Relaxed structures from a DFT study of Li on Al's site in YAl3N4 (Cm)

They can include metastable forms and reference structures, such as a clean host or a free molecule. Learned potentials proposed many of the starting structures, and made any amorphous part.

A periodic cell (Al26LiN36Y9, charge -2), relaxed in r2SCAN with forces of up to 0.12 eV/Å left:
72
Lattice="0 -9.8123 0 9.1326 0 5.0285 -8.6343 -4.9061 5.0669" pbc="T T T"
Y 0.02 -9.813 0.026
N 0.158 -8.135 1.318
N 0.145 -4.907 1.312
N 0.16 -1.677 1.319
Al 1.866 -8.127 2.089
Al 1.85 -4.904 2.058
Al 1.866 -1.678 2.093
Al -1.362 -8.17 2.397
Al -1.328 -4.909 2.442
Al -1.362 -1.649 2.396
N -1.436 -9.816 3.215
N 4.699 -8.188 3.413
N -1.226 -6.546 3.415
N 4.699 -4.908 3.434
N -1.226 -3.272 3.416
N 4.701 -1.629 3.412
N 1.412 -7.999 3.888
N 1.234 -4.9 3.916
N 1.406 -1.795 3.893
N -4.573 -9.811 4.009
N 7.16 -6.558 3.98
N -4.604 -6.529 3.969
N -4.603 -3.281 3.967
N 7.162 -3.25 3.98
Li 0.458 -9.817 4.319
Al 0.417 -6.551 4.417
Al 0.418 -3.253 4.42
Al -5.473 -11.441 4.499
Al -5.473 -8.182 4.5
Al 6.294 -8.18 4.465
Al -5.508 -4.904 4.491
Al 6.301 -4.904 4.478
Al 6.295 -1.63 4.464
Y -2.587 -9.813 5.031
Y 3.149 -4.913 4.999
Y 3.217 -11.436 5.058
Y 3.213 -8.194 5.058
Y -2.677 -6.545 5.056
Y -2.678 -3.269 5.055
N -2.554 -11.451 6.408
N -2.553 -8.174 6.408
N 3.35 -6.518 6.382
N -2.561 -4.906 6.408
N 3.349 -3.305 6.379
N -5.785 -11.426 6.494
N 3.383 -9.817 6.452
N -5.786 -8.195 6.497
N 5.989 -8.139 6.453
N 0.103 -6.541 6.541
N -5.824 -4.903 6.504
N 6.028 -4.907 6.502
N 0.102 -3.27 6.541
N 5.989 -1.673 6.451
N 0.087 -9.812 6.87
Al 5.054 -6.529 7.115
Al 5.053 -3.284 7.113
Al -0.862 -11.426 7.192
Al 5.13 -9.813 7.166
Al -0.86 -8.197 7.19
Al -0.854 -4.905 7.158
Al -4.045 -11.448 7.504
Al 1.882 -9.817 7.543
Al -4.045 -8.181 7.504
Al 1.884 -6.544 7.505
Al -4.068 -4.908 7.496
Al 1.883 -3.278 7.504
N 2.069 -11.48 8.509
N 2.068 -8.155 8.511
N 2.007 -4.91 8.498
N -1.424 -4.904 9.032
Y 0.503 -11.437 10.038
Y 0.504 -8.187 10.041

A periodic cell (Al26LiN36Y9, atomic moments summing to 1.6 μB), relaxed in r2SCAN with forces of up to 0.32 eV/Å left:
72
Lattice="0 -9.8123 0 9.1326 0 5.0285 -8.6343 -4.9061 5.0669" pbc="T T T"
Y 0.007 -9.818 0.025
N 0.163 -8.157 1.349
N 0.134 -4.916 1.312
N 0.162 -1.667 1.344
Al 1.908 -8.138 2.051
Al 1.849 -4.911 2.056
Al 1.905 -1.681 2.051
Al -1.38 -8.105 2.372
Al -1.35 -4.91 2.433
Al -1.38 -1.712 2.371
N -1.3 -9.815 3.162
N 4.663 -8.17 3.44
N -1.239 -6.541 3.435
N 4.713 -4.907 3.432
N -1.237 -3.279 3.433
N 4.667 -1.643 3.438
N 1.372 -7.993 3.844
N 1.38 -1.828 3.845
N 1.259 -4.909 3.918
N -4.482 -9.811 4.009
N 7.197 -9.812 3.974
N 7.183 -6.565 3.993
N -4.611 -6.53 3.961
N -4.611 -3.279 3.961
N 7.187 -3.246 3.996
Li 0.48 -9.811 4.397
Al 0.397 -6.516 4.439
Al 0.399 -3.3 4.439
Al -5.447 -11.426 4.485
Al -5.446 -8.196 4.484
Al 6.285 -8.178 4.469
Al -5.509 -4.905 4.477
Al 6.315 -4.906 4.481
Al 6.286 -1.634 4.47
Y 3.18 -4.902 5.002
Y -2.704 -13.087 5.076
Y 3.148 -11.418 5.061
Y -2.472 -9.806 5.052
Y 3.145 -8.198 5.062
Y -2.705 -6.537 5.077
N -2.559 -11.426 6.407
N -2.561 -8.195 6.412
N 3.344 -6.529 6.363
N -2.57 -4.904 6.429
N 3.342 -3.275 6.364
N -5.787 -11.427 6.48
N 3.371 -9.809 6.452
N -5.791 -8.202 6.479
N 5.991 -8.152 6.476
N 0.1 -6.544 6.535
N -5.814 -4.909 6.501
N 6.016 -4.905 6.501
N 0.1 -3.267 6.535
N 5.993 -1.659 6.476
N 0.069 -9.812 6.809
Al 5.113 -9.811 7.15
Al 5.045 -6.525 7.117
Al 5.043 -3.283 7.115
Al -0.861 -11.436 7.204
Al -0.86 -8.187 7.204
Al -0.859 -4.905 7.167
Al -4.053 -11.433 7.505
Al 1.842 -9.812 7.545
Al -4.056 -8.193 7.505
Al 1.885 -6.532 7.497
Al -4.068 -4.905 7.521
Al 1.884 -3.273 7.498
N 2.075 -11.452 8.495
N 2.077 -8.166 8.49
N 1.995 -4.903 8.497
Y 0.526 -11.453 10.05
Y 0.531 -8.191 10.051

A periodic cell (Al26LiN36Y9, charge -1, atomic moments summing to 0.8 μB), relaxed in r2SCAN with forces of up to 0.21 eV/Å left:
72
Lattice="0 -9.8123 0 9.1326 0 5.0285 -8.6343 -4.9061 5.0669" pbc="T T T"
N 0.162 -8.165 1.321
N 0.139 -4.917 1.314
N 0.158 -1.686 1.297
Al 1.88 -8.139 2.089
Al 1.848 -4.907 2.06
Al 1.873 -1.686 2.065
Al -1.362 -8.12 2.355
Al -1.342 -4.914 2.432
Al -1.351 -1.713 2.361
N -1.277 -9.822 3.156
N 4.711 -8.18 3.396
N -1.234 -6.551 3.417
N 4.704 -4.914 3.431
N -1.242 -3.284 3.424
N 4.699 -1.639 3.414
N 1.412 -7.992 3.881
N 1.242 -4.904 3.919
N 1.351 -1.802 3.859
N -4.497 -9.817 3.998
N 7.178 -6.564 3.991
N -4.598 -6.535 3.966
N -4.605 -3.283 3.962
N 7.162 -3.253 3.989
Li 0.511 -9.777 4.367
Al 0.419 -6.549 4.417
Al 0.4 -3.283 4.42
Al -5.458 -11.436 4.488
Al -5.455 -8.195 4.487
Al 6.304 -8.187 4.453
Al -5.503 -4.91 4.48
Al 6.303 -4.912 4.478
Al 6.294 -1.634 4.47
Y 3.168 -11.443 5.023
Y -2.482 -9.819 5.019
Y 3.223 -8.185 5.041
Y 3.16 -4.904 5.001
Y -2.696 -13.08 5.068
Y -2.684 -6.552 5.064
Y -8.606 -4.918 5.068
N -2.55 -11.417 6.398
N 3.349 -9.827 6.415
N -2.558 -8.214 6.399
N 3.358 -6.52 6.375
N -2.556 -4.914 6.405
N 3.354 -3.283 6.364
N -5.791 -11.428 6.48
N -5.787 -8.203 6.485
N 5.991 -8.165 6.466
N 0.102 -6.55 6.544
N -5.818 -4.916 6.5
N 6.023 -4.91 6.497
N 0.102 -3.271 6.54
N 6.003 -1.657 6.476
N 0.07 -9.812 6.858
Al 5.063 -9.823 7.123
Al 5.053 -6.527 7.118
Al 5.052 -3.282 7.112
Al -0.856 -11.431 7.204
Al -0.864 -8.198 7.205
Al -0.851 -4.913 7.157
Al -4.051 -11.437 7.491
Al 1.865 -9.813 7.525
Al -4.051 -8.195 7.499
Al 1.895 -6.549 7.497
Al -4.059 -4.913 7.495
Al 1.897 -3.268 7.499
N 2.073 -11.46 8.502
N 2.078 -8.167 8.502
N 2.016 -4.908 8.482
N -1.423 -4.911 9.03
Y 0.524 -11.45 10.043
Y 0.511 -8.21 10.025

A periodic cell (Al26LiN36Y9, charge -2), relaxed in r2SCAN with forces of up to 0.39 eV/Å left:
72
Lattice="0 -9.8123 0 9.1326 0 5.0285 -8.6343 -4.9061 5.0669" pbc="T T T"
Y 0.083 -0.004 0.052
N 0.086 -8.13 1.35
N 0.139 -4.909 1.372
N 0.085 -1.689 1.352
Al 1.825 -8.198 2.045
Al 1.825 -1.619 2.047
Al 1.857 -4.907 2.086
Al -1.364 -8.162 2.47
Al -1.344 -4.909 2.481
Al -1.364 -1.655 2.474
N -1.213 -9.814 3.439
N 4.74 -4.906 3.402
N 4.739 -8.025 3.528
N -1.231 -6.539 3.474
N -1.233 -3.28 3.475
N 4.735 -1.784 3.528
N 1.274 -8.181 3.926
N 1.274 -1.634 3.927
N -4.635 -9.814 3.97
N -4.658 -6.536 3.956
N 1.299 -4.907 3.964
N -4.657 -3.28 3.956
Al 0.4 -9.814 4.449
Al 6.335 -8.173 4.442
Al 6.345 -4.905 4.433
Al 6.333 -1.638 4.443
Al -5.516 -11.454 4.479
Al -5.517 -8.174 4.479
Al 0.396 -6.547 4.476
Al -5.571 -4.908 4.47
Al 0.394 -3.27 4.476
Y -2.704 -9.814 5.048
Y 3.222 -8.178 5.003
Y 3.259 -4.908 5.018
Y 3.223 -1.645 5.002
Y -2.744 -13.107 5.109
Y -8.61 -11.435 5.063
Y -8.61 -8.197 5.064
Y -2.745 -6.526 5.109
N -6.11 -4.909 6.332
N -2.536 -11.427 6.402
N 3.378 -9.817 6.379
N -2.538 -8.201 6.402
N 3.364 -6.545 6.367
N -2.417 -4.909 6.35
N 3.363 -3.275 6.369
N -5.825 -11.448 6.509
N 0.134 -9.812 6.499
N -5.824 -8.18 6.51
N 6.032 -8.178 6.537
N 0.148 -6.572 6.507
N 6.028 -4.909 6.495
N 0.15 -3.242 6.507
N 6.032 -1.639 6.538
Al -0.835 -11.445 7.133
Al 5.068 -9.815 7.123
Al -0.837 -8.18 7.134
Al 5.056 -6.552 7.125
Al 5.055 -3.266 7.124
Al -0.807 -4.906 7.156
Al -4.017 -11.447 7.529
Al 1.902 -9.814 7.481
Al -4.018 -8.177 7.531
Al 1.887 -6.55 7.469
Al 1.886 -3.268 7.473
Li -3.988 -4.923 7.562
N 1.97 -4.91 8.419
N 2.015 -11.446 8.473
N 2.013 -8.181 8.472
N -1.374 -11.428 9.004
N -1.375 -8.193 9.005
N -1.369 -4.906 9.041

A periodic cell (Al26LiN36Y9), relaxed in r2SCAN with forces of up to 0.62 eV/Å left:
72
Lattice="0 -9.8123 0 9.1326 0 5.0285 -8.6343 -4.9061 5.0669" pbc="T T T"
Y 0.182 -0.058 0.137
N 0.089 -8.111 1.365
N 0.112 -4.971 1.383
N 0.07 -1.784 1.376
Al 1.819 -8.199 2.047
Al 1.831 -4.942 2.101
Al 1.786 -1.708 2.084
Al -1.374 -8.144 2.461
Al -1.371 -4.954 2.501
Al -1.376 -1.677 2.485
Li 4.215 -0.3 2.468
N 5.136 -8.452 2.982
N -1.169 -9.806 3.401
N 4.729 -5.054 3.415
N -1.269 -3.33 3.512
N -1.317 -6.57 3.585
N 4.687 -1.876 3.596
N -4.645 -9.795 3.924
N 1.392 -8.168 3.967
N -4.556 -6.524 4.015
N 1.272 -4.925 3.975
N -4.645 -3.284 3.977
N 1.251 -1.662 3.954
N 7.357 -0.1 4.086
Al -5.509 -11.436 4.434
Al 0.436 -9.797 4.452
Al 6.52 -8.265 4.452
Al -5.508 -8.149 4.486
Al 0.387 -6.559 4.497
Al 6.336 -4.967 4.46
Al -5.569 -4.913 4.466
Al 0.373 -3.29 4.482
Al 6.315 -1.703 4.5
Y 3.495 -8.184 4.8
Y -2.694 -9.615 4.947
Y 3.227 -4.897 5.03
Y -2.758 -13.008 5.117
Y 3.168 -11.462 5.065
Y -2.732 -6.233 5.371
N -2.499 -11.266 6.261
N 3.367 -9.691 6.275
N 3.359 -6.615 6.301
N 6.017 -8.178 6.446
N -2.611 -8.046 6.404
N -6.145 -4.964 6.351
N 3.365 -3.291 6.402
N -5.798 -11.479 6.504
N 0.119 -9.744 6.492
N -5.831 -8.23 6.527
N 0 -6.475 6.519
N 6.016 -4.938 6.499
N 0.101 -3.235 6.528
N 6.006 -1.651 6.553
N -2.784 -4.425 6.968
Al -0.827 -11.377 7.092
Al 5.046 -9.81 7.086
Al 5.052 -6.557 7.14
Al 5.062 -3.289 7.136
Al -0.89 -8.15 7.15
Al -0.798 -4.807 7.327
Al -3.97 -11.449 7.351
Al 1.912 -9.726 7.433
Al 1.87 -6.544 7.434
Al 1.884 -3.256 7.483
Al -4.07 -8.246 7.559
N 2.032 -11.391 8.414
N 1.974 -4.914 8.404
N 2.019 -8.129 8.473
N -1.38 -11.478 8.97
N -1.417 -8.251 9.006
Y 0.547 -11.454 10.053
Y 0.502 -8.251 10.082

A periodic cell (Al26LiN36Y9, charge +2), relaxed in r2SCAN with forces of up to 0.84 eV/Å left:
72
Lattice="0 -9.8123 0 9.1326 0 5.0285 -8.6343 -4.9061 5.0669" pbc="T T T"
Y 0.237 -0.041 0.184
N 0.061 -8.057 1.352
N 0.076 -4.925 1.39
N 0.059 -1.781 1.389
Al 1.781 -8.147 2.057
Al 1.776 -4.888 2.117
Al 1.757 -1.714 2.089
Li 4.026 -0.264 2.323
Al -1.369 -8.139 2.482
Al -1.391 -4.937 2.518
Al -1.394 -1.672 2.479
N 5.333 -8.558 2.96
N -1.136 -9.805 3.388
N 4.679 -4.963 3.447
N 4.794 -1.683 3.414
N -1.32 -3.3 3.547
N -1.329 -6.568 3.605
N -4.627 -9.8 3.919
N 1.421 -8.16 3.972
N -4.545 -6.521 4.034
N 1.235 -4.915 3.984
N -4.643 -3.276 3.97
N 1.284 -1.67 3.971
N 7.438 -0.109 4.1
Al -5.516 -11.424 4.404
Al -5.57 -4.921 4.422
Al 0.462 -9.805 4.457
Al -5.5 -8.159 4.492
Al 0.389 -6.569 4.493
Al 6.305 -4.955 4.49
Al 0.352 -3.278 4.49
Al 6.378 -1.679 4.486
Al 6.652 -8.285 4.584
Y 3.531 -8.172 4.834
Y -2.66 -9.676 4.917
Y 3.254 -1.661 4.989
Y -2.797 -13.085 5.145
Y 3.163 -4.93 5.073
Y -2.687 -6.311 5.394
N 3.357 -9.73 6.242
N -2.584 -11.337 6.299
N 3.379 -6.661 6.32
N -6.177 -4.92 6.321
N -2.604 -8.119 6.381
N 3.368 -3.269 6.37
N -5.848 -11.433 6.491
N 0.095 -9.789 6.491
N -5.836 -8.205 6.546
N 6.02 -8.197 6.463
N 0.03 -6.539 6.521
N 6.004 -4.937 6.51
N 0.049 -3.254 6.531
N 5.997 -1.653 6.509
Al -0.868 -11.401 7.113
Al 5.037 -9.829 7.082
N -2.803 -4.456 7.136
Al 5.066 -3.285 7.122
Al -0.884 -8.207 7.153
Al 5.075 -6.558 7.162
Al -4.119 -11.208 7.266
Al 1.905 -9.761 7.418
Al 1.889 -6.613 7.439
Al -0.522 -4.894 7.408
Al -4.078 -8.198 7.525
Al 1.894 -3.231 7.466
N 1.932 -4.927 8.346
N 2.024 -11.406 8.412
N 2.03 -8.174 8.477
N -1.435 -11.491 8.99
N -1.442 -8.257 9
Y 0.534 -11.394 10.046
Y 0.487 -8.227 10.068

A periodic cell (Al26LiN36Y9, charge -1, atomic moments summing to 0.8 μB), relaxed in r2SCAN with forces of up to 0.28 eV/Å left:
72
Lattice="0 -9.8123 0 9.1326 0 5.0285 -8.6343 -4.9061 5.0669" pbc="T T T"
Y 0.108 -0.013 0.085
N 0.088 -8.121 1.363
N 0.123 -4.915 1.383
N 0.082 -1.708 1.367
Al 1.823 -8.194 2.049
Al 1.841 -4.909 2.095
Al 1.817 -1.641 2.061
Al -1.374 -8.159 2.465
Al -1.361 -4.918 2.488
Al -1.372 -1.658 2.479
N -1.203 -9.808 3.43
N 4.827 -8.084 3.393
N 4.726 -4.931 3.42
N -1.262 -6.549 3.505
N -1.264 -3.289 3.498
N 4.715 -1.804 3.554
N 1.318 -8.177 3.947
N 1.264 -1.642 3.938
N -4.638 -9.814 3.961
N -4.641 -6.546 3.961
N 1.28 -4.91 3.971
N -4.647 -3.289 3.977
Al 6.4 -8.189 4.439
Al 6.339 -4.914 4.446
Al -5.518 -11.451 4.47
Al 0.411 -9.808 4.452
Al -5.526 -8.181 4.482
Al 0.395 -6.557 4.479
Al -5.581 -4.914 4.467
Al 0.382 -3.271 4.479
Al 6.324 -1.654 4.462
Y -2.7 -9.778 5.024
Y 3.306 -8.2 4.953
Y 3.233 -4.901 5.032
Y 3.199 -1.648 5.031
Y -2.747 -13.079 5.13
Y -8.604 -11.433 5.064
Y -8.626 -8.204 5.066
Y -2.762 -6.46 5.147
N 3.358 -6.575 6.339
N -6.099 -4.92 6.347
N -2.537 -11.392 6.377
N 3.363 -9.785 6.358
N -2.569 -8.159 6.391
N 3.361 -3.283 6.394
N -5.823 -11.448 6.511
N 0.119 -9.798 6.498
N -5.828 -8.192 6.516
N 6.015 -8.178 6.503
N 0.118 -6.561 6.509
N -2.449 -4.878 6.501
N 6.018 -4.918 6.501
N 0.125 -3.244 6.517
N 6.019 -1.642 6.543
Al -0.834 -11.423 7.13
Al 5.058 -9.818 7.119
Al -0.86 -8.178 7.136
Al 5.049 -6.554 7.122
Al 5.059 -3.273 7.139
Al -0.755 -4.909 7.217
Al -4.028 -11.413 7.48
Al 1.891 -9.799 7.47
Al -4.04 -8.189 7.542
Al 1.885 -6.563 7.459
Li -4.147 -4.995 7.525
Al 1.877 -3.266 7.482
N 1.963 -4.921 8.413
N 2.013 -11.437 8.463
N 2.007 -8.178 8.474
N -1.374 -11.432 8.996
N -1.393 -8.204 9.001
N -1.346 -4.93 9.072

A periodic cell (Al26LiN36Y9, charge +1, atomic moments summing to 0.7 μB), relaxed in r2SCAN with forces of up to 0.22 eV/Å left:
72
Lattice="0 -9.8123 0 9.1326 0 5.0285 -8.6343 -4.9061 5.0669" pbc="T T T"
Y 0.2 -0.058 0.16
N 0.071 -8.092 1.361
N 0.096 -4.959 1.388
N 0.066 -1.788 1.381
Al 1.794 -8.181 2.055
Al 1.809 -4.928 2.108
Al 1.773 -1.717 2.088
Li 4.11 -0.286 2.398
Al -1.376 -8.147 2.474
Al -1.381 -4.954 2.506
Al -1.384 -1.676 2.48
N 5.226 -8.479 2.962
N -1.159 -9.811 3.398
N 4.706 -5.031 3.425
N -1.287 -3.322 3.518
N 4.722 -1.791 3.516
N -1.328 -6.574 3.6
N -4.645 -9.799 3.92
N 1.402 -8.168 3.974
N -4.551 -6.528 4.025
N 1.254 -4.925 3.979
N -4.641 -3.284 3.976
N 1.261 -1.669 3.963
N 7.381 -0.105 4.098
Al -5.514 -11.435 4.418
Al -5.569 -4.92 4.449
Al 0.443 -9.804 4.457
Al 6.576 -8.272 4.525
Al -5.511 -8.156 4.492
Al 0.386 -6.566 4.498
Al 6.32 -4.968 4.472
Al 0.364 -3.289 4.481
Al 6.33 -1.699 4.496
Y 3.508 -8.181 4.824
Y -2.686 -9.64 4.931
Y 3.198 -4.919 5.048
Y 3.201 -1.661 5.037
Y -2.766 -13.046 5.115
Y -2.717 -6.28 5.377
N -2.536 -11.305 6.261
N 3.358 -9.71 6.265
N 3.362 -6.641 6.313
N -6.159 -4.948 6.343
N -2.61 -8.08 6.392
N 3.363 -3.292 6.39
N -5.819 -11.472 6.497
N 0.106 -9.766 6.493
N -5.836 -8.226 6.537
N 6.014 -8.188 6.456
N 0.002 -6.499 6.526
N 6.01 -4.942 6.502
N 0.068 -3.249 6.529
N 5.998 -1.657 6.536
Al -0.851 -11.387 7.096
Al 5.039 -9.823 7.086
N -2.805 -4.383 7.063
Al 5.061 -3.294 7.13
Al -0.892 -8.178 7.152
Al 5.059 -6.558 7.151
Al -4.038 -11.363 7.307
Al 1.905 -9.742 7.431
Al 1.873 -6.572 7.441
Al -0.69 -4.845 7.371
Al -4.077 -8.229 7.547
Al 1.885 -3.254 7.477
N 2.026 -11.405 8.41
N 1.96 -4.922 8.389
N 2.018 -8.149 8.478
N -1.406 -11.487 8.976
N -1.436 -8.257 9.003
Y 0.54 -11.428 10.049
Y 0.486 -8.25 10.077

A periodic cell (Al26LiN36Y9, charge -2), relaxed in r2SCAN with forces of up to 0.12 eV/Å left:
72
Lattice="0 -9.8123 0 9.1326 0 5.0285 -8.6343 -4.9061 5.0669" pbc="T T T"
N 0.132 -8.198 1.304
N 0.165 -4.907 1.328
N 0.132 -1.616 1.302
Al 1.839 -8.2 2.053
Al 1.864 -4.904 2.082
Al 1.839 -1.609 2.052
Al -1.332 -8.18 2.443
Al -1.331 -1.639 2.443
Al -1.309 -4.91 2.452
N -1.211 -9.815 3.439
N -1.174 -6.541 3.418
N 4.708 -4.91 3.435
N -1.174 -3.277 3.416
N 4.671 -8.164 3.464
N 4.669 -1.658 3.467
N 1.288 -8.197 3.892
N 1.314 -4.902 3.941
N 1.288 -1.608 3.89
N -4.627 -9.811 3.982
N -4.608 -6.543 3.993
N -4.603 -3.266 3.995
N 7.086 -9.812 4.143
Al -5.502 -11.455 4.491
Al 0.404 -9.809 4.452
Al -5.503 -8.168 4.49
Al 6.294 -8.187 4.493
Al 0.424 -6.562 4.476
Al -5.498 -4.904 4.5
Al 6.329 -4.906 4.454
Al 0.424 -3.245 4.474
Al 6.293 -1.625 4.495
Y 3.163 -11.457 5.059
Y -2.695 -9.815 5.065
Y 3.166 -8.173 5.058
Y -2.651 -6.538 5.075
Y 3.225 -4.907 5.059
Y -2.646 -3.281 5.08
N 0.231 -12.897 6.404
N -2.565 -11.44 6.427
N 3.363 -9.814 6.396
N -2.566 -8.19 6.426
N 0.23 -6.725 6.406
N 3.391 -6.54 6.399
N -2.704 -4.912 6.356
N 3.393 -3.276 6.402
N -5.818 -11.451 6.522
N 0.112 -9.812 6.512
N -5.817 -8.171 6.521
N -5.842 -4.904 6.523
N 6.045 -4.908 6.51
N 6.014 -8.158 6.559
N 6.016 -1.655 6.559
Al -0.825 -11.458 7.116
Al 5.071 -9.813 7.138
Al -0.825 -8.166 7.115
Li -0.86 -4.918 7.121
Al 5.076 -6.541 7.159
Al 5.079 -3.273 7.16
Al -4.05 -11.46 7.523
Al 1.875 -9.816 7.503
Al -4.05 -8.172 7.523
Al 1.854 -6.553 7.457
Al -4.06 -4.912 7.529
Al 1.855 -3.267 7.456
N 2.025 -11.451 8.49
N 2.023 -8.181 8.49
N 2.03 -4.91 8.451
N -1.428 -11.451 9.013
N -1.43 -8.172 9.012
Y 0.452 -4.904 10.002
Y 0.509 -11.449 10.075
Y 0.507 -8.177 10.075

A periodic cell (Al26LiN36Y9), relaxed in r2SCAN with forces of up to 0.40 eV/Å left:
72
Lattice="0 -9.8123 0 9.1326 0 5.0285 -8.6343 -4.9061 5.0669" pbc="T T T"
N 0.122 -8.256 1.234
N 0.118 -1.56 1.234
N 0.131 -4.907 1.384
Al 1.836 -8.21 2.017
Al 1.833 -1.604 2.017
Al 1.847 -4.907 2.097
Al -1.309 -8.176 2.446
Al -1.311 -1.636 2.446
Al -1.349 -4.908 2.492
Al 4.461 -9.814 2.638
N -1.22 -9.813 3.415
N 4.714 -4.907 3.417
N 4.56 -8.093 3.487
N -1.259 -6.552 3.504
N -1.26 -3.264 3.505
N 4.557 -1.723 3.487
N 1.26 -8.198 3.84
N 1.256 -1.614 3.84
N -4.595 -9.813 3.944
N 1.324 -4.907 3.963
N -4.503 -6.52 4.07
N -4.505 -3.29 4.07
Al 0.396 -9.812 4.403
Al 6.205 -8.073 4.409
Al 6.346 -4.906 4.434
Al 6.203 -1.74 4.407
Al -5.46 -11.461 4.492
Al -5.457 -8.163 4.493
Al 0.422 -6.575 4.45
Al -5.505 -4.906 4.509
Al 0.421 -3.242 4.45
Y -2.684 -9.807 5.027
Y 3.073 -11.5 5.116
Y -8.599 -11.438 5.064
Y -8.598 -8.19 5.062
Y 3.076 -8.125 5.117
Y 3.262 -4.903 5.095
Y -2.579 -6.394 5.33
Y -2.583 -3.422 5.33
N 0.284 -12.884 6.388
N -2.564 -11.467 6.401
N 3.383 -9.812 6.365
N -2.563 -8.156 6.403
N 0.286 -6.744 6.388
N -5.838 -11.442 6.496
N 0.139 -9.814 6.492
N -5.838 -8.184 6.496
N 6.074 -8.185 6.453
N 3.44 -6.514 6.472
N -5.749 -4.908 6.533
N 6.075 -4.906 6.495
N 3.438 -3.296 6.473
N 6.072 -1.628 6.455
Li -0.395 -4.905 6.971
Al -0.782 -11.437 7.095
Al 5.096 -9.811 7.09
Al -0.781 -8.189 7.096
Al 5.145 -6.531 7.193
N -2.342 -4.914 7.153
Al 5.144 -3.28 7.193
Al -4.107 -11.424 7.494
Al 1.928 -9.811 7.521
Al -4.106 -8.202 7.493
Al 1.894 -6.562 7.498
Al 1.893 -3.252 7.499
N 2.054 -11.443 8.503
N 2.058 -8.182 8.503
N 1.954 -4.909 8.54
N -1.797 -4.906 8.6
N -1.399 -11.447 8.973
N -1.399 -8.176 8.974
Y 0.198 -4.906 9.894

A periodic cell (Al26LiN36Y9, charge +2, atomic moments summing to 1.4 μB), relaxed in r2SCAN with forces of up to 0.75 eV/Å left:
72
Lattice="0 -9.8123 0 9.1326 0 5.0285 -8.6343 -4.9061 5.0669" pbc="T T T"
N 0.119 -8.254 1.238
N 0.115 -1.561 1.234
N 0.122 -4.908 1.374
Al 1.824 -8.183 2.015
Al 1.82 -1.629 2.013
Al 1.837 -4.906 2.09
Al -1.314 -8.178 2.449
Al -1.359 -4.909 2.469
Al -1.312 -1.638 2.451
Al 4.325 -9.817 2.689
N -1.241 -9.813 3.404
N 4.72 -4.908 3.393
N 4.597 -8.128 3.473
N -1.281 -6.557 3.496
N -1.286 -3.264 3.498
N 4.593 -1.691 3.479
N 1.249 -8.197 3.83
N 1.242 -1.612 3.827
N -4.585 -9.812 3.934
N 1.305 -4.904 3.951
N -4.514 -6.517 4.057
N -4.518 -3.292 4.055
Al 0.381 -9.81 4.391
Al 0.414 -6.571 4.432
Al 6.34 -4.908 4.427
Al 0.41 -3.242 4.432
Al -5.462 -11.45 4.479
Al -5.461 -8.172 4.479
Al 6.153 -7.927 4.51
Al -5.526 -4.907 4.488
Al 6.148 -1.894 4.519
Y 8.835 -9.809 4.88
Y -2.683 -9.811 5.039
Y 3.048 -11.501 5.11
Y -8.59 -11.438 5.053
Y -8.59 -8.192 5.052
Y 3.057 -8.124 5.109
Y 3.247 -4.908 5.068
Y -2.609 -6.386 5.259
Y -2.62 -3.424 5.258
N 3.375 -9.814 6.347
N 0.279 -12.883 6.371
N -2.57 -11.511 6.384
N 6.065 -8.179 6.44
N -2.572 -8.114 6.384
N 0.272 -6.74 6.372
N 6.067 -1.637 6.447
N -5.841 -11.443 6.489
N 0.118 -9.812 6.477
N -5.842 -8.181 6.488
N 3.433 -6.514 6.457
N -5.753 -4.907 6.523
N 6.065 -4.907 6.479
N 3.433 -3.3 6.456
Li -0.163 -4.904 6.927
Al -0.784 -11.44 7.075
Al 5.078 -9.813 7.087
Al -0.787 -8.186 7.076
Al 5.125 -6.514 7.189
Al 5.125 -3.298 7.189
N -2.228 -4.916 7.319
Al -4.117 -11.426 7.468
Al 1.917 -9.813 7.508
Al -4.118 -8.201 7.468
Al 1.899 -6.573 7.498
Al 1.902 -3.242 7.501
N 2.056 -11.438 8.489
N 2.057 -8.188 8.487
N -1.755 -4.895 8.529
N 1.918 -4.909 8.531
N -1.402 -11.442 8.965
N -1.403 -8.183 8.966

A periodic cell (Al26LiN36Y9, charge -1, atomic moments summing to 0.8 μB), relaxed in r2SCAN with forces of up to 0.11 eV/Å left:
72
Lattice="0 -9.8123 0 9.1326 0 5.0285 -8.6343 -4.9061 5.0669" pbc="T T T"
N 0.123 -8.225 1.275
N 0.152 -4.912 1.341
N 0.124 -1.598 1.274
Al 1.836 -8.203 2.036
Al 1.835 -1.611 2.036
Al 1.856 -4.907 2.082
Al -1.325 -8.182 2.446
Al -1.322 -1.643 2.446
Al 4.535 -9.815 2.528
Al -1.324 -4.913 2.457
N -1.22 -9.82 3.431
N -1.202 -6.551 3.44
N 4.709 -4.907 3.422
N -1.203 -3.279 3.441
N 4.62 -8.135 3.477
N 4.619 -1.68 3.48
N 1.27 -8.2 3.868
N 1.316 -4.905 3.943
N 1.269 -1.61 3.866
N -4.616 -9.812 3.972
N 6.978 -9.81 4.024
N -4.576 -6.532 4.016
N -4.574 -3.279 4.015
Al 0.396 -9.812 4.432
Al 6.33 -4.905 4.443
Al -5.49 -11.456 4.49
Al -5.49 -8.166 4.491
Al 6.241 -8.132 4.482
Al 0.424 -6.566 4.463
Al -5.509 -4.905 4.496
Al 0.423 -3.247 4.461
Al 6.24 -1.678 4.484
Y 3.122 -11.472 5.077
Y -2.693 -9.807 5.056
Y 3.124 -8.159 5.078
Y -2.633 -6.49 5.141
Y 3.24 -4.909 5.061
Y -2.633 -3.306 5.143
N 0.252 -12.891 6.396
N -2.565 -11.441 6.421
N 3.37 -9.816 6.388
N -2.565 -8.17 6.418
N 0.251 -6.728 6.399
N 3.407 -6.53 6.423
N 3.408 -3.287 6.421
N -5.827 -11.45 6.509
N 0.121 -9.81 6.505
N -5.826 -8.174 6.509
N 6.032 -8.166 6.529
N -5.814 -4.906 6.52
N 6.055 -4.909 6.5
N 6.035 -1.649 6.531
N -2.599 -4.902 6.565
Al -0.809 -11.45 7.107
Al 5.076 -9.815 7.127
Al -0.811 -8.168 7.107
Li -0.678 -4.911 7.062
Al 5.099 -6.536 7.167
Al 5.1 -3.279 7.166
Al -4.075 -11.448 7.514
Al 1.891 -9.816 7.51
Al -4.073 -8.179 7.513
Al 1.869 -6.561 7.468
Al 1.869 -3.26 7.465
N 2.035 -11.451 8.493
N 2.035 -8.183 8.494
N 2.007 -4.91 8.476
N -1.425 -11.452 8.998
N -1.427 -8.168 8.998
Y 0.384 -4.911 9.958
Y 0.514 -11.449 10.076
Y 0.512 -8.186 10.076
